Task: estimate the TASK on r²SCAN geometries result for GaSb (F-43m) with Mg on 3.12% of the Ga sites (5.5×10²⁰ cm⁻³) (periodic array of neutral dopants, at the undoped r2SCAN+rVV10 lattice, no spin-orbit coupling) (remark: not checked against measurements).
Answer: valence-band shift ΔEv relative to the undoped crystal, aligned at the host cores 0.055 eV, spectral weight PKm(k) of the valence band edge state 98 %, Mg contribution to the valence band maximum 0.3 %, CBM energy of the doped crystal relative to the pristine CBM, after alignment at the host cores 0.090 eV, spectral weight PKm(k) of the conduction band edge state 93 % and percentage contribution of magnesium to the conduction band minimum (CBM) 0.0 %

Q: What does r²SCAN+rVV10 give for Cr-doped rocksalt GaN with 8.33% of the cation sites substituted (no applied stress, one SQS realization with cell contents Ga44Cr4N48) (remark: this method missed its lab check; an electronic state is unsure)?
A: The E − Ewz is 679.1 meV per formula unit.